Calculated properties

Q: What does rev-vdW-DF2 give for the band of the antisymmetric Si-C stretch of CH3 bonded to Si (mixed with the motion of the slab's own bonds; rock of CH3 bonded to Si; 2 modes per cell) at the reacting site before the step O-SiMe3* + HfCl4 → O-HfCl3* + SiMe3Cl (earlier: SiMe3(NMe2) binds at O-H and loses NMe2 as HNMe2) on α-cristobalite SiO2(101) slab bearing 4.9 single silanols (≡Si-OH) per square nanometer of surface (cell area 1.6 nm²) (remark: not checked against measurements; less sure, as it couples to atoms that were held)?
A: The absolute IR intensity A per cell (E-field perpendicular to the surface) is 0.1 km/mol.